First-principles data

At the PBEsol level, CaCO3 in Pnma (+0.8% isotropic strain within the (001) plane) shows an energy relative to the unstrained cell of 0.380 meV/atom and a mean in-plane stress, positive in tension of 0.672 GPa.
According to PBE+rVV10L, ordered SnSe0.5Te0.5 in Amm2 (+1.5% isotropic strain within the (001) plane) has an energy relative to the unstrained cell of 4.696 meV/atom and a mean in-plane stress, positive in tension of 1.675 GPa.
According to PBEsol, ordered In0.5Ga0.5N in P-4m2 (ε_[001] = +4.5%, uniaxial) has an energy relative to the unstrained cell of 10.78 meV/atom and a uniaxial stress, positive in tension of 6.250 GPa.
According to MACE-MPA-0 (machine-learned potential), TlTe in I4/mcm (+1% isotropic strain within the (100) plane) has an energy relative to the unstrained cell of 0.748 meV/atom and a mean in-plane stress, positive in tension of 0.340 GPa.